Calculated properties

1. wurtzite GaN (P63mc), Al on Ga's site next to Zn on Ga's site, charge -1: r²SCAN Bader charge of Ga (one atom 3.5 Å from the defect's centre) 1.61 e, Bader charge of Ga (one atom 3.6 Å from the defect's centre) 1.61 e, Bader charge of Ga (one atom 4.2 Å from the defect's centre) 1.61 e
2. zinc-blende GaP (F-43m), Mg on Ga's site next to interstitial H, charge 0: r²SCAN Bader charge of Ga (mean over 3 atoms 4.1 Å from the defect's centre) 0.80 e, Bader charge of P (mean over 2 atoms 4.2 Å from the defect's centre) -0.80 e, Bader charge of Ga (mean over 2 atoms 4.3 Å from the defect's centre) 0.79 e, Bader charge of P (one atom 5.7 Å from the defect's centre) -0.80 e